α-cristobalite SiO$_2$ by GGA-PBE → calculated band gap 5.50 eV; vs expt.: SiO2 (quartz, P3121): band gap = 9.0 eV (approximate)
TaNbN2 [P-6m2] by PET-OMat-S (machine-learned potential) → bulk modulus 298 GPa